r2SCAN+rVV10 run on AgSi2Bi2As in Cc (remark: doubtful: it includes the strain energy of another functional's geometry) finished: ΔE_f = 0.31 eV atom⁻¹
r2SCAN meta-GGA run on Cu2HgTiS4 in I-42m finished: ΔE_f = -0.72 eV atom⁻¹
DFT-LDA run on V2Au3Zn in P4/mmm (remark: doubtful: it includes the strain energy of another functional's geometry) finished: ΔE_f = 0.01 eV atom⁻¹
HSE06 hybrid DFT run on AgIn4 in R-3m (remark: doubtful: it includes the strain energy of another functional's geometry) finished: ΔE_f = 0.01 eV atom⁻¹
DFT (PBEsol) run on Li3MgRh4Zn4 in Cm finished: ΔE_f = -0.26 eV atom⁻¹
PET-MAD-S 1.6+D3(BJ) (machine-learned potential) run on Cs2ZnI4 in P21/m finished: ΔE_f = -1.59 eV atom⁻¹
DFT (PBEsol) run on CsTaCl6 in F-43m finished: ΔE_f = -1.65 eV atom⁻¹ [measured: CsTaCl6 (phase not stated): formation enthalpy -1410 kJ/mol (single crystal, 298 K)]
DFT (PBEsol) run on GdHfN2 in R-3m finished: ΔE_f = -1.95 eV atom⁻¹